Simulation summary

Crystal & Symmetry & Case & lab value & Functional & Remark & E$_{surf}$ [J m-2] \\
\hline
AgCu$_2$Sn$_2$ & C2/m & (100) surface plane, t$_{film}$ = 3.9 Å & - & PET-OMAD-S (machine-learned potential) & - & 0.76 \\
MgGeAs2 & Pna21 & (010) surface, 4.2 Å film & - & PBEsol+D3 & doubtful: it includes the strain energy of another functional's geometry & 0.67 \\
rock-salt TiN & Fm-3m & (001) surface, 19.1 Å film & - & PBE & - & 1.21 \\
ε-Cu$_3$Sn & Pmmn & (100) surface plane, t$_{film}$ = 6.4 Å & - & PBEsol & - & 1.11 \\
KTiPBr & R3m & (11-20) surface plane, t$_{film}$ = 7.5 Å & - & LDA & doubtful: it includes the strain energy of another functional's geometry & 0.23 \\
MnZn & Pm-3m & (110) surface plane, t$_{film}$ = 8.5 Å & - & PBE & not the ground state & 1.54 \\
YScN$_2$ & P4/mmm & (110) surface plane, t$_{film}$ = 4.7 Å & - & PET-MAD-S 1.6 (machine-learned potential) & - & 1.06 \\
LuPd3 & Pm-3m & (111) surface, 9.3 Å film & - & PBE & doubtful: it includes the strain energy of another functional's geometry & 1.40 \\
NiAl & R-3m & (11-20) surface plane, t$_{film}$ = 4.1 Å & - & PET-OMat-S (machine-learned potential) & - & 1.67 \\
rock-salt HfN & - & (001) surface plane, t$_{film}$ = 18.0 Å & - & LDA & doubtful: it includes the strain energy of another functional's geometry & 1.92 \\
ScTaC$_2$ & R-3m & (11-20) surface plane, t$_{film}$ = 4.8 Å & - & PET-MAD-S 1.6 (machine-learned potential) & - & 3.55 \\
Co$_2$Cu & P-3m1 & (11-20) surface plane, t$_{film}$ = 3.7 Å & - & MACE-MPA-0 (machine-learned potential) & - & 2.23 \\
MgSb$_2$O$_6$ & P4$_2$/mnm & (100) surface plane, t$_{film}$ = 7.0 Å & - & r2SCAN+D4 & doubtful: it includes the strain energy of another functional's geometry & 1.68 \\
Heusler FeCo$_2$Ge & Fm-3m & (110) surface plane, t$_{film}$ = 6.1 Å & - & PET-OMat-S (machine-learned potential) & - & 1.61 \\
In$_3$Al$_2$As$_5$ & R3m & (11-20) surface plane, t$_{film}$ = 6.3 Å & - & PET-MAD-S 1.6 (machine-learned potential) & - & 0.68 \\
FeCoNi & Imm2 & (010) surface, 3.5 Å film & - & EAM (force field) & - & 1.89 \\
TeSe & P4/mmm & (110) surface plane, t$_{film}$ = 17.2 Å & - & PBEsol & - & 0.25 \\
HfSiO$_4$ & Cmmm & (010) surface plane, t$_{film}$ = 12.9 Å & - & BLYP & doubtful: it includes the strain energy of another functional's geometry & 0.95 \\
c-BN & - & (110) surface plane, t$_{film}$ = 11.5 Å & - & MACE-MPA-0 (machine-learned potential) & - & 2.87 \\
BiSeCl & Pnma & (010) surface plane, t$_{film}$ = 6.2 Å & - & PBE & - & 0.34 \\
beta-Si$_3$N$_4$ & P6$_3$/m & (0001) surface plane, t$_{film}$ = 4.4 Å & Si3N4 (phase not stated): mean surface energy = 1.8 J/m² (powder, clean, not oxidised) & LDA & doubtful: it includes the strain energy of another functional's geometry & 3.26 \\
ZrTi3N4 & C2/m & (010) surface, 6.1 Å film & - & r2SCAN+D3(BJ) & doubtful: it includes the strain energy of another functional's geometry & 3.39 \\
cubic GeTe & Fm-3m & (100) surface, 6.0 Å film & - & PBEsol & doubtful: the cells may differ in a second way, such as a distortion that only some of them made, so their differences needn't come from the stated change & 0.19 \\
CoCdAs & P4/nmm & (100) surface plane, t$_{film}$ = 6.0 Å & - & PBEsol & - & 0.85 \\